Calculated properties

V₈Ti₃Zr (space group Cm, monoclinic)
functional: DFT-r2SCAN
N(E_F): 1.54 per eV per atom

Cu₂RuLa₂ (space group C2/m, monoclinic)
functional: DFT-r2SCAN
N(E_F): 0.73 per eV per atom

La4CuAu2Sb8 (space group I-42m)
functional: r2SCAN+rVV10
N(E_F): 0.39 per eV per atom

Au₂Ca₆N (space group P2₁/c, monoclinic)
functional: DFT-r2SCAN
N(E_F): 0.44 per eV per atom

CrMn₃Se₈ (space group R3̄m, rhombohedral)
functional: r2SCAN+rVV10
N(E_F): 0.27 per eV per atom

La3Zn3Ge2 (space group Cmcm)
functional: DFT-r2SCAN
N(E_F): 0.59 per eV per atom

strontium digermanide (SrGe₂) (space group R3̄m, rhombohedral)
functional: DFT-r2SCAN
N(E_F): 0.13 per eV per atom

Ga₅Ni₃Sc₂ (space group Cmc2₁, orthorhombic)
functional: DFT-r2SCAN
N(E_F): 0.40 per eV per atom

Sc₆SbP₃S₂ (space group C2/m, monoclinic)
functional: DFT-r2SCAN
N(E_F): 0.32 per eV per atom

Zn₂Au₈Sb (space group C2/m, monoclinic)
functional: DFT-r2SCAN
N(E_F): 0.27 per eV per atom

Pd₂₀Te₇ (space group R3̄, rhombohedral)
functional: DFT-r2SCAN
N(E_F): 0.47 per eV per atom

Sc6AuAs2Se3 (space group C2/m)
functional: DFT-r2SCAN
N(E_F): 0.47 per eV per atom

Ru₆Ta₅Sb (space group Immm, orthorhombic)
functional: DFT-r2SCAN
N(E_F): 0.61 per eV per atom

Ta5W4Ir (space group P4/mmm)
functional: DFT-r2SCAN
N(E_F): 0.51 per eV per atom

Bi₂AgY (space group P4/nmm, tetragonal)
functional: r2SCAN+rVV10
N(E_F): 0.36 per eV per atom

AuIr₃Sr₂Ge₄ (space group P4̄m2, tetragonal)
functional: DFT-r2SCAN
N(E_F): 0.59 per eV per atom

GaNi₈Hf₃ (space group R3m, rhombohedral)
functional: DFT-r2SCAN
N(E_F): 0.64 per eV per atom

Ga₂RuHf₆ (space group P6̄2m, hexagonal)
functional: DFT-r2SCAN
N(E_F): 0.92 per eV per atom

Al₃In₄MgSr₂ (space group P4̄m2, tetragonal)
functional: DFT-r2SCAN
N(E_F): 0.22 per eV per atom

CaGa7 (space group C2/m)
functional: DFT-r2SCAN
N(E_F): 0.29 per eV per atom

AuAgPtY (space group F4̄3m, cubic)
functional: DFT-r2SCAN
N(E_F): 0.32 per eV per atom

Rh₂Ca₃ (space group R3̄, rhombohedral)
functional: DFT-r2SCAN
N(E_F): 0.51 per eV per atom

InAgSr₃ (space group Cmcm, orthorhombic)
functional: DFT-r2SCAN
N(E_F): 0.75 per eV per atom

IrPdSe₄ (space group P2/m, monoclinic)
functional: r2SCAN+rVV10
N(E_F): 0.28 per eV per atom